With ωB97X-D3(BJ), we obtain for the gas-phase formation of Al(C<sub>2</sub>H<sub>5</sub>)<sub>2</sub>F and Zn(C<sub>2</sub>H<sub>5</sub>)F from Al(C<sub>2</sub>H<sub>5</sub>)F<sub>2</sub> and Zn(C<sub>2</sub>H<sub>5</sub>)<sub>2</sub> via ligand exchange an Al–F bond distance (reacting bond, first reactant) of 1.65 Å, a Mayer's bond order for the reacting aluminum-fluorine bond in the first-listed reactant of 1.10, a first reactant's Hirshfeld charge on aluminum of 0.72 e, a r(Zn-C) for the reacting bond of reactant 2 of 1.96 Å, a Mayer bond order of the reacting Zn-C bond in the second reactant of 0.97 and a Hirshfeld atomic charge q(Zn) in the second reactant of 0.48 e. Calculations on the gas-phase formation of PtH<sub>3</sub>F<sub>3</sub> and AlH<sub>2</sub>F from PtH<sub>2</sub>F<sub>4</sub> and AlH<sub>3</sub> via ligand exchange with ωB97X-D3(BJ) yield a distance between the newly bonded Al and F atoms in the second product of 1.66 Å, an Al–F Mayer bond order in the second product (new bond) of 1.08 and an Al Hirshfeld charge (product 2) of 0.61 e. With ωB97X-D3(BJ), we obtain for the product complex of the gas-phase ligand exchange MoOF4 + Al(N(CH3)2)3 → MoO(N(CH3)2)F3 + Al(N(CH3)2)2F (singlet) an Al–F distance (bond formed in the reaction) of 1.68 Å and a MBO of the Al–F bond that forms in the reaction of 1.09. Calculations on an intermediate of the gas-phase ligand exchange W(CH3)F5 + Al(CH3)3 → W(CH3)2F4 + Al(CH3)2F (singlet, with both the old and the new bonds) with ωB97X-D3(BJ) yield an Al–F distance (bond formed in the reaction) of 1.74 Å and a MBO of the Al–F bond that forms in the reaction of 0.71. With ωB97X-D3(BJ), we obtain for the gas-phase formation of AlH(CH<sub>3</sub>)F and SiF<sub>3</sub>CH<sub>3</sub> from AlH(CH<sub>3</sub>)<sub>2</sub> and SiF<sub>4</sub> via ligand exchange an interatomic distance R(Al-F) of the newly created bond in the first product of 1.66 Å, a MBO(Al–F) for the new bond in the first product of 1.06, a Hirshfeld atomic charge of aluminum in product 1 of 0.63 e, a distance between the newly bonded Si and C atoms in the second product of 1.83 Å, a Si–C Mayer bond order in the second product (new bond) of 1.18 and a Si Hirshfeld charge (product 2) of 0.59 e.